Computed values

CdLa4OS6 (space group P6_3mc, #186) | r²SCAN | softest optical mode frequency at q = 0 (negative if unstable): 38.69 cm-1